{"compound": "1,3-CHD* → cyclo[CH2CHCHCHCHCH]* + H* on the Ru(0001) surface", "system": "chd: 1,3-cyclohexadiene", "method": "optB88-vdW//rev-vdW-DF2", "remark": "not checked against measurements", "ΔE_rxn (species adsorbed separately) [eV]": -0.72}
{"compound": "the reaction Al(C2H5)Br* → AlBr* + C2H5* on Al-terminated γ-TiAl(110)", "method": "optB88-vdW//rev-vdW-DF2", "remark": "this method puts whole depositions too far uphill", "ΔE_rxn (species adsorbed separately) [eV]": 0.34}
{"compound": "elementary step MoHO2F* + * → MoO2F* + H* on Mo(110)", "method": "optB88-vdW//rev-vdW-DF2", "remark": "this method puts whole depositions too far uphill", "ΔE_rxn (species adsorbed separately) [eV]": -0.22}
{"compound": "reaction of adsorbed cyclopentadienyl to give adsorbed CHCHCHCHCH on the (110) surface of tungsten", "method": "RPBE//rev-vdW-DF2", "remark": "not checked against measurements", "ΔE_rxn (species adsorbed separately) [eV]": -0.61}
{"compound": "C2H4* → CH2CH* + H* on Ir(111) precovered with 3.9 CH3C/nm²", "system": "1.03 nm² cell", "method": "optB88-vdW//rev-vdW-DF2", "remark": "not checked against measurements", "ΔE_rxn (species adsorbed separately) [eV]": -0.05}
{"compound": "a-Si3N4 surface bearing 4.3 NH2 groups and 4.3 NH groups per nm²", "system": "reaction N-H* + HfCl4 → N-HfCl3* + HCl at a full inhibitor layer of trichloro(propyl)silane (bound by Si(nPr)Cl3 + H* → SiC3H7Cl2* + HCl; 2.6 per nm²), less one molecule per cell,, 1.16 nm² cell", "method": "HSE06-D3(BJ)//r2SCAN+rVV10", "remark": "not checked against measurements; its edge-sharing tetrahedra may be unusually reactive; one patch of a glass that a learned potential made; the slab has a lower form", "reaction energy including product desorption, relative to the separated reactants [eV]": 0.58}
{"compound": "amorphous Al2O3 with 7.2 OH per nm²", "system": "reaction O-H* + MoO2Cl2 → O-MoO2Cl* + HCl at a full inhibitor layer of butylamine (bound by BuNH2 + OH* → C4H10N* + H2O; 3.6 per nm²), 1.11 nm² cell", "method": "HSE06-D3(BJ)//r2SCAN+rVV10", "remark": "not checked against measurements; one patch of a glass that a learned potential made; the slab has a lower form", "adsorbed-product state energy with respect to the isolated reactants [eV]": -0.64}
{"compound": "elementary step PF2O* + * → PFO* + F* on Rh(211)", "method": "RPBE//rev-vdW-DF2", "remark": "not checked against measurements", "ΔE_rxn (species adsorbed separately) [eV]": -0.01}
{"compound": "bond-breaking step that turns adsorbed CHNH2 into adsorbed CHNH plus hydrogen adatom on Al/Ni-terminated NiAl(110)", "method": "r2SCAN+rVV10//rev-vdW-DF2", "remark": "not checked against measurements", "ΔE_rxn (species adsorbed separately) [eV]": -0.44}
{"compound": "H-covered Si(001)-2×1", "system": "reaction H* + H* → H2(g) (recombinative desorption; both atoms leave one Si atom) with both atoms from the first of two neighbouring top atoms that aren't dimerised (SiH-H and SiH-H), 2.36 nm² cell", "method": "rev-vdW-DF2//r2SCAN+rVV10", "remark": "not checked against measurements", "reaction energy with products at infinite separation [eV]": 1.51, "reaction energy with products still adsorbed [eV]": 1.72}
{"compound": "dissociation of adsorbed SiH2I2 into adsorbed SiHI2 and an adsorbed H atom on Ni-terminated δ-Ni2Si(100) (axes b < a < c)", "method": "optB88-vdW//rev-vdW-DF2", "remark": "not checked against measurements; an adsorbate has partly split", "ΔE_rxn (species adsorbed separately) [eV]": -0.16}
{"compound": "bare TiN(100)", "system": "reaction imidazole → C3H3N2* + H* (by C-H scission, on the surface's metal atoms), 1.16 nm² cell", "method": "rev-vdW-DF2//r2SCAN+rVV10", "remark": "not checked against measurements; its electronic state is in doubt", "adsorbed-product state energy with respect to the isolated reactants [eV]": -0.61}
{"compound": "the reaction Co(acac)2* → Co(acac)* + acac* on Co(0001)", "system": "acac: acetylacetonate", "method": "RPBE//rev-vdW-DF2", "remark": "this method puts whole depositions too far uphill", "ΔE_rxn (species adsorbed separately) [eV]": 0.00}
{"compound": "bond scission in SiBrI2* yielding SiI2* + Br* on hexagonal MoSi2(10-11) terminated by Si atoms", "method": "RPBE//rev-vdW-DF2", "remark": "not checked against measurements; the surface itself rearranges", "ΔE_rxn (species adsorbed separately) [eV]": -0.71}
{"compound": "elementary step SiBr3CH3* + * → SiBr3* + CH3* on Si-terminated NbSi2(10-12)", "method": "RPBE//rev-vdW-DF2", "remark": "not checked against measurements", "ΔE_rxn (species adsorbed separately) [eV]": -0.36}
{"compound": "dried amorphous SiO2, with strained, exposed Si and 1.4 free OH per nm²", "system": "reaction SiH3Cl → SiH3* + Cl* (opening one of the surface's Si-O bonds), 1.45 nm² cell", "method": "ωB97M-V//r2SCAN+rVV10", "remark": "not checked against measurements; one patch of a glass that a learned potential made; the slab has a lower form", "adsorbed-product state energy with respect to the isolated reactants [eV]": -1.41}
{"compound": "reaction HBr* → Br* + H* on Mo/N-terminated β-Mo2N(001)", "method": "r2SCAN+rVV10//rev-vdW-DF2", "remark": "not checked against measurements", "ΔE_rxn (species adsorbed separately) [eV]": -2.33}
{"compound": "elementary step CH3C(CH2)N* + * → CH3C(CH)N* + H* on Ni(111)", "method": "r2SCAN+rVV10//rev-vdW-DF2", "remark": "not checked against measurements", "ΔE_rxn (species adsorbed separately) [eV]": -0.07}
{"compound": "CoSi2(111) (bare, Si-Co-Si termination)", "system": "reaction Hf(NMe2)4 → C8H23HfN4* + H* (by C-H scission; Hf(NMe2)4 = tetrakis(dimethylamido)hafnium), 1.10 nm² cell", "method": "RPBE//r2SCAN+rVV10", "remark": "not checked against measurements", "adsorbed-product state energy with respect to the isolated reactants [eV]": 0.89}
{"compound": "model native oxide of W: a-WO3, 4.1 OH nm⁻²", "system": "reaction [C4H9S]* + MoO2Cl2 → Cl* + [C4H9S]MoO2Cl at a full inhibitor layer of butanethiol (bound by BuSH + OH* → C4H9S* + H2O; 4.1 per nm²), 1.46 nm² cell", "method": "HSE06-D3(BJ)//r2SCAN+rVV10", "remark": "not checked against measurements; one patch of a glass that a learned potential made", "adsorbed-product state energy with respect to the isolated reactants [eV]": -0.67}
{"compound": "the reaction CH3OH* → CH3* + OH* on Pt(111)", "method": "r2SCAN+rVV10//rev-vdW-DF2", "remark": "not checked against measurements", "ΔE_rxn (species adsorbed separately) [eV]": 0.08}
{"compound": "dissociation of adsorbed Ti(C2H5)(CH3)Cl2 into Ti(C2H4)(CH3)Cl2* and H* on Al-terminated Al3Ti(110)", "method": "rev-vdW-DF2", "remark": "this method puts whole depositions too far uphill", "ΔE_rxn (species adsorbed separately) [eV]": 0.35}
{"compound": "the reaction Ta(C2H5)Br4* + H* → TaBr4* + C2H6* on Al-terminated Al3Ta(110)", "method": "RPBE//rev-vdW-DF2", "remark": "this method puts whole depositions too far uphill", "ΔE_rxn (species adsorbed separately) [eV]": -1.82}
{"compound": "bare C54-TiSi2(001) slab", "system": "reaction MoCp2H2 → C10H11Mo* + H* (by C-H scission, with further changes of bonds; MoCp2H2 = bis(cyclopentadienyl)dihydridomolybdenum), 1.57 nm² cell", "method": "r2SCAN+rVV10", "remark": "not checked against measurements; other bonds change too; the slab has a lower form", "adsorbed-product state energy with respect to the isolated reactants [eV]": -2.60}
{"compound": "noncrystalline TiO2 having OH at an areal density of 4.1 per nm², plus the surface species produced by O-H* + Ru(PhEt)(Et-chd) → O-Ru(PhEt)(Et-chd·H)*", "system": "reaction Ru(PhEt)(Et-chd·H)* + H2 → RuH(PhEt)* + Et-chd·H2, 1.46 nm² cell", "method": "r2SCAN+rVV10", "remark": "not checked against measurements; one patch of a glass that a learned potential made; the precursor's own reaction is doubtful", "adsorbed-product state energy with respect to the isolated reactants [eV]": -0.13, "reaction energy including product desorption, relative to the separated reactants [eV]": 0.57, "reaction energy from the separated reactants to the separated products, with the surface annealed [eV]": -0.03, "ΔE_des (gaseous product) [eV]": 0.70}
{"compound": "amorphous HfO2 surface with an OH density of 6.7 nm⁻²", "system": "reaction [I]* + HfCl4 → Cl* + [I]HfCl3* at a full inhibitor layer of iodoethane (bound by EtI → C2H5* + I*; 1.7 per nm²), less one molecule per cell,, 1.19 nm² cell", "method": "r2SCAN+rVV10", "remark": "not checked against measurements; in the adsorbed product the ligand only bridges to the surface; one patch of a glass that a learned potential made", "adsorbed-product state energy with respect to the isolated reactants [eV]": -1.84}
{"compound": "SiOₓ glass (x = 1.75, simulated as Si40O70)", "system": "reaction Si-O + H2O → Si-OH + H-O of one molecule with one Si-O bond, at one 1.63 Å bond picked as typical, with the attacked Si bonded to 4 O, and the leaving O to 2 Si at an angle of 139° to the bond", "method": "r2SCAN+rVV10", "remark": "this method missed its lab check on reaction energies; the glass is a bond-switching model; other bonds change too", "E(product) − E(empty glass) − E(free molecule) [eV]": 0.64}
{"compound": "the reaction Zr(CH3)* → Zr(CH2)* + H* on Si-terminated ZrSi2(021) (axes c < a < b)", "method": "r2SCAN+rVV10//rev-vdW-DF2", "remark": "this method puts whole depositions too far uphill", "ΔE_rxn (species adsorbed separately) [eV]": -0.18}
{"compound": "the reaction SiH3N(CH3)2* → SiH2N(CH3)2* + H* on Si-terminated MnP-type RhSi(011) (axes b < a < c)", "method": "rev-vdW-DF2", "remark": "not checked against measurements", "ΔE_rxn (species adsorbed separately) [eV]": -0.90}
{"compound": "elementary step CHC(O)CF(O)O* + * → CHC(O)CFO* + O* on Cu(111)", "method": "r2SCAN+rVV10//rev-vdW-DF2", "remark": "not checked against measurements", "ΔE_rxn (species adsorbed separately) [eV]": -0.47}
{"compound": "SiCl2N(CH3)2(ads) → N(CH3)2(ads) + SiCl2(ads) on mixed-terminated (Co/Si) CoSi(100)", "method": "rev-vdW-DF2", "remark": "not checked against measurements", "ΔE_rxn (species adsorbed separately) [eV]": 0.47}
{"compound": "elementary step H2* + Cl* → HCl* + H* on NiSi2(111) with Si termination", "method": "RPBE//rev-vdW-DF2", "remark": "not checked against measurements", "ΔE_rxn (species adsorbed separately) [eV]": 0.79}